## germanium ditelluride [P2₁/c]
r2SCAN+D3(BJ) results
volume: 33.4 Å³/atom

## GaAl₅N₆ [P3m1]
PET-OMat-S (machine-learned potential) results
mean lattice thermal conductivity at 300 K: 115.1 W/(m K)
lattice thermal conductivity across the c axis at 300 K: 141.0 W/(m K)
lattice thermal conductivity along the c axis at 300 K: 63.31 W/(m K)
mean lattice thermal conductivity at 300 K with a single isotope of each element: 118.7 W/(m K)

## Rb₂TiCl₄Br₂ [I4/mmm]
DFT (LDA) results
lowest optical phonon at the zone centre (negative if imaginary): 33.20 cm⁻¹

## CdSiP2 [I-42d]
DFT-HSE06 results
computed band gap: 2.03 eV
experiment: band gap 2.2 eV (chalcopyrite, 0 K)